Simulation summary

compound; symmetry; system; theory; remark; surface energy σ [J/m2]
Ac3BiS3 (01-12) surface; R3c, No. 161; -; r2SCAN+rVV10; -; 0.82
Tl5Te2I; I4/mcm; (101) surface; r2SCAN+rVV10; -; 0.33
Hg4Po3Te; Pm; (120) surface; r2SCAN+rVV10; perhaps lowered by a distortion; 0.21
Rh2O3; Immm; (011) surface; DFT-r2SCAN; -; 0.96
Cd6BeNiCr16S32 (010) surface; Cm, No. 8; -; DFT-r2SCAN; -; 1.13
VW4Si3 (101) surface; I4/mcm, No. 140; -; DFT-r2SCAN; -; 2.56
Hf2ZrTaFe8 (01-11) surface; P3m1, No. 156; -; DFT-r2SCAN; -; 2.62
FeNi2Ge3 (021) surface; Pnma, No. 62; -; DFT-r2SCAN; -; 1.48
Mo2Si (321) surface; I4/mcm, No. 140; -; DFT-r2SCAN; -; 2.68
SnS6 (001) surface; P-1, No. 2; -; r2SCAN+rVV10; -; 0.11
NbV2C2Se2 (0001) surface; P-3m1, No. 164; -; DFT-r2SCAN; -; 0.05
Fe2RhGe (331) surface; F-43m, No. 216; -; DFT-r2SCAN; -; 1.78
ZrTiCr2Ge2; Pmc21; (102) surface; DFT-r2SCAN; -; 1.64
Cu3GaTe4 (213) surface; I-42m, No. 121; -; r2SCAN+rVV10; -; 0.58
RbPaN2 (10-14) surface; R-3m, No. 166; -; DFT-r2SCAN; -; 0.63
BeCdSn2As4; I-42m; (114) surface; r2SCAN+rVV10; may be polar; 0.86
BaIn2Ge6As2; R-3m; (0001) surface; DFT-r2SCAN; -; 0.87
Y2Fe3CoSi4 (001) surface; P4/nmm, No. 129; -; DFT-r2SCAN; -; 1.85
kagome iron monostannide (10-10) surface; -; -; DFT-r2SCAN; -; 1.02
CsFeMoO5 (102) surface; P212121, No. 19; -; DFT-r2SCAN; perhaps lowered by a distortion; 0.44
scandium oxybromide (0001) surface; R-3m, No. 166; -; r2SCAN+D4; -; 0.10
Si3B22C4; Cm; (001) surface; DFT-r2SCAN; may be polar; 2.43
Na7TaO6 (2-1-16) surface; R3, No. 146; -; DFT-r2SCAN; -; 0.62
YOsAl (101) surface; Imma, No. 74; -; DFT-r2SCAN; -; 1.48
YZrMn2C2; P-4m2; (103) surface; r2SCAN+rVV10; -; 1.94
La2HfO5 (001) surface; Pnma, No. 62; -; DFT-r2SCAN; -; 1.00
Zn2SnTe4 (101) surface; Pmn21, No. 31; -; r2SCAN+rVV10; -; 0.39
BaCd2(AsO4)2 (0001) surface; R-3, No. 148; -; DFT-r2SCAN; -; 0.51
B2 strontium telluride (111) surface; -; -; r2SCAN+rVV10; -; 0.50
SmCoSi2 (131) surface; Cmcm, No. 63; no spin; DFT-r2SCAN; -; 1.47
LiOH·H2O (021) surface; C2/m, No. 12; -; r2SCAN+rVV10; -; 0.46
Ti4Al2N (01-13) surface; P-3m1, No. 164; -; DFT-r2SCAN; -; 1.84